When CdAgNaGeO<sub>4</sub> (space group I-4, No. 82) is calculated with GGA-PBEsol, the elastic Debye temperature θ<sub>D</sub> is 238.0 K.

When LiLaTe2 (space group P-3m1) is calculated with GGA-PBEsol, the elastic Debye temperature θ<sub>D</sub> is 197.8 K.

We ran HSE on SnAu<sub>2</sub>Ba<sub>2</sub> (space group Immm, No. 71) and found that its elastic Debye temperature θ<sub>D</sub> is 150.6 K.

When CdPb3Se3Te (space group R3m) is calculated with DFT-LDA, the elastic Debye temperature θ<sub>D</sub> is 121.6 K.

We ran MACE-MPA-0 (machine-learned potential) on CoVZr (space group Imma, No. 74) and found that its elastic Debye temperature θ<sub>D</sub> is 349.7 K.

We ran GGA-PBEsol on CuSnAsSb (space group R3m) and found that its elastic Debye temperature θ<sub>D</sub> is 163.8 K.

We ran AM05 on CrAu3 (space group Pm-3m) and found that its elastic Debye temperature θ<sub>D</sub> is 168.7 K.

We ran GGA-PBEsol on chalcopyrite CuBTe<sub>2</sub> and found that its elastic Debye temperature θ<sub>D</sub> is 315.1 K.

We ran GGA-PBEsol on AgCu<sub>2</sub>Nb (space group P4/mmm, No. 123) and found that its elastic Debye temperature θ<sub>D</sub> is 311.2 K.

We ran GGA-PBEsol on RbInPH (space group P63mc) and found that its elastic Debye temperature θ<sub>D</sub> is 261.1 K.

When Pb<sub>2</sub>Hf (space group Cmcm, No. 63) is calculated with HSE, the elastic Debye temperature θ<sub>D</sub> is 171.9 K.

When HfSc<sub>2</sub>Mg (space group P4/mmm, No. 123) is calculated with HSE, the elastic Debye temperature θ<sub>D</sub> is 323.0 K.

We ran GGA-PBEsol on Pb<sub>3</sub>Sn<sub>3</sub>S<sub>2</sub>Se<sub>4</sub> (space group C2, No. 5) and found that its elastic Debye temperature θ<sub>D</sub> is 231.2 K.

When marcasite iron ditelluride is calculated with GGA-PBEsol, the elastic Debye temperature θ<sub>D</sub> is 374.4 K.

We ran GGA-PBEsol on CuZr2N (space group R-3m) and found that its elastic Debye temperature θ<sub>D</sub> is 465.9 K.

We ran GGA-PBEsol on SnCdCu<sub>2</sub>SSe<sub>3</sub> (space group Cm, No. 8) and found that its elastic Debye temperature θ<sub>D</sub> is 234.2 K.

When ordered Cd<sub>0.75</sub>Zn<sub>0.25</sub>Se (space group P-4m2, No. 115) is calculated with GGA-PBEsol, the elastic Debye temperature θ<sub>D</sub> is 200.1 K.

When RhAgRbKF<sub>6</sub> (space group F-43m, No. 216) is calculated with GGA-PBEsol, the elastic Debye temperature θ<sub>D</sub> is 226.1 K.

We ran GGA-PBEsol on Ba2Mg2Sb2O (space group P63/mmc) and found that its elastic Debye temperature θ<sub>D</sub> is 253.5 K.

We ran GGA-PBEsol on IrAl<sub>2</sub> (space group Pmmm, No. 47) and found that its elastic Debye temperature θ<sub>D</sub> is 409.9 K.

We ran GGA-PBEsol on Al<sub>2</sub>Ga<sub>2</sub>BSb<sub>5</sub> (space group R3m, No. 160) and found that its elastic Debye temperature θ<sub>D</sub> is 279.4 K.

When SrCu2O4 (space group Pmna) is calculated with GGA-PBEsol, the elastic Debye temperature θ<sub>D</sub> is 376.9 K.

We ran GGA-PBEsol on Li2SiS3 (space group Cc) and found that its elastic Debye temperature θ<sub>D</sub> is 351.4 K.

We ran GAM on PtIrLa (space group P-6m2, No. 187) and found that its elastic Debye temperature θ<sub>D</sub> is 194.6 K.

We ran GGA-PBEsol on Ni<sub>3</sub>Ru (space group I4/mmm, No. 139) and found that its elastic Debye temperature θ<sub>D</sub> is 502.8 K.

When W<sub>5</sub>Ti<sub>3</sub> (space group Pmm2, No. 25) is calculated with GGA-PBEsol, the elastic Debye temperature θ<sub>D</sub> is 220.5 K.

We ran r²SCAN on K2SrCdBiSb (space group I212121) and found that its elastic Debye temperature θ<sub>D</sub> is 153.9 K.

When Ca<sub>2</sub>SbBr (space group R-3m, No. 166) is calculated with GGA-PBEsol, the elastic Debye temperature θ<sub>D</sub> is 209.9 K.

We ran HSE on SrIrCuZn (space group R3m) and found that its elastic Debye temperature θ<sub>D</sub> is 226.5 K.

When Au3NbS3Te (space group R3m) is calculated with GGA-PBEsol, the elastic Debye temperature θ<sub>D</sub> is 190.6 K.

We ran GGA-PBEsol on ZrSbSe (space group Immm, No. 71) and found that its elastic Debye temperature θ<sub>D</sub> is 318.2 K.

We ran GGA-PBEsol on Rh<sub>3</sub>Ru (space group P4/mmm, No. 123) and found that its elastic Debye temperature θ<sub>D</sub> is 537.2 K. Experiment gives Rh0.75Ru0.25 (alloy, Fm-3m) a Debye temperature of 396.9 K (calorimetric, from 1.4 to 4.2 K data, low-temperature specific heat).